InGaZnO4 in the amorphous state, O atom (bonded to 2 In and 1 Zn; 2.64 Å from the defect) at interstitial H (charge +1; as a hydroxyl; nearest metals Zn at 2.2 Å, Ga at 2.4 Å, In at 2.7 Å, Ga at 2.8 Å and In at 2.9 Å) by LAK on r2SCAN geometries (remark: such values missed their lab check; a learned potential made the glass) → quadrupole coupling C_Q of ¹⁷O 3.82 MHz